Simulation summary

r2SCAN+rVV10 predicts that tetragonal cesium sodium magnesium arsenide (CsNaMg2As2) (P4mm) has a first-neighbor distance r(Mg–As) of 2.65 Å, a first-neighbor distance r(Na–Mg) of 3.24 Å and a first-neighbor distance r(Cs–As) of 3.66 Å.

r2SCAN meta-GGA predicts that monoclinic Cu-Au compound Cu2Au5 (C2/c) has a D(E_F) with spin-orbit interaction of 0.30 per eV per atom.

r2SCAN meta-GGA gives Ca3Ga4Ge6 (C2/m) a plasma frequency of 1.64 eV, an rms electron group velocity at E_F of 5.04 ×10⁵ m/s, a resistivity–mean free path product (ρλ) of 100 ×10⁻¹⁶ Ω m², a lowest free-carrier plasma energy of 0.61 eV, a Drude plasma energy (maximum over directions) of 2.55 eV and a ρλ product along the best axis of 44.4 ×10⁻¹⁶ Ω m².

r2SCAN+rVV10 gives UP2S6 (P42/m) a spin splitting between the valence band edges of 0.92 eV and an E_CBM(opposite spin) − E_CBM of 0.92 eV.

r2SCAN+rVV10 predicts that trigonal V2MoSe2S4 (P3m1) has a V 3d electron count per atom (filled states) of 3.8, a centre of gravity of the occupied V 3d states with respect to the Fermi energy of -2.85 eV, a Mo 4d electron count per atom (filled states) of 5.3, a centre of gravity of the occupied Mo 4d states with respect to the Fermi energy of -2.65 eV, a Se 4p electron count per atom (filled states) of 4.2 and a centre of gravity of the occupied Se 4p states with respect to the Fermi energy of -3.15 eV.

r2SCAN+U+rVV10 gives monoclinic strontium silver manganese bromide (SrAg2MnBr8) (P2/m) a saturation magnetization of 0.10 T and a spin polarization at the Fermi level of 91 %.

r2SCAN+U gives CaCdCoF6 (P-31c) an average Bader volume of Ca of 11.8 Å³, an average Bader volume of Cd of 14.7 Å³, an average Bader volume of Co of 9.3 Å³ and an average Bader volume of F of 14.8 Å³.

r2SCAN meta-GGA gives Nb7P4 (C2/m) an absorption cross section per unit volume of a small sphere in water from 400 to 700 nm of 13 μm²/μm³ and an absorption cross section per unit volume of a small sphere in water from 700 to 1350 nm of 4.5 μm²/μm³.

r2SCAN+rVV10 gives NaOsOCl4 (C2/m) a convex hull distance ΔE_hull of 0.0 meV atom⁻¹, a cohesive energy per atom of 3.75 eV per atom, a calculated density of 4.23 g cm⁻³ and an E_form (SOC) of -1.210 eV per atom.

r2SCAN+rVV10 predicts that rhombohedral thallium scandium gallium chloride (Tl2ScGaCl6) (R-3) has a formation energy of -1.65 eV per atom.

r2SCAN meta-GGA gives cubic Sc-Cu-Au-Zn compound ScCuAuZn (F-43m) a Sc 3d electron count per atom (filled states) of 2.1, a centre of gravity of the occupied Sc 3d states with respect to the Fermi energy of -2.40 eV, a Cu 3d electron count per atom (filled states) of 9.8, a centre of gravity of the occupied Cu 3d states with respect to the Fermi energy of -3.07 eV, an Au 5d electron count per atom (filled states) of 9.6 and a centre of gravity of the occupied Au 5d states with respect to the Fermi energy of -5.34 eV.

r2SCAN+rVV10 gives triclinic Mn(O2)F4 (P-1) a volume dependence of the magnetic moment, ∂ln m/∂ln V of 0.01 and a bulk modulus of elasticity of 16.5 GPa.

r2SCAN meta-GGA gives orthorhombic lanthanum iridium germanide (La3Ir2Ge7) (Cmmm) an average Bader volume of La of 21.5 Å³, an average Bader volume of Ir of 23.1 Å³ and an average Bader volume of Ge of 20.5 Å³.

r2SCAN meta-GGA predicts that orthorhombic Nb-V-Mo compound Nb6VMo5 (Immm) has a shear modulus of 73.4 GPa, a Young modulus of 197 GPa, a Poisson's ratio of 0.34, a calculated density of 9.06 g cm⁻³, a bulk modulus of elasticity of 206 GPa and a universal elastic anisotropy (A_U) of 0.75.

r2SCAN meta-GGA gives trigonal yttrium scandium sulfide (Y2ScS3) (P-3m1) a g(E_F) of 0.48 per eV per atom.

r2SCAN meta-GGA predicts that triclinic lithium silver platinum chloride (Li2AgPtCl8) (P-1) has a formation energy of -1.06 eV per atom.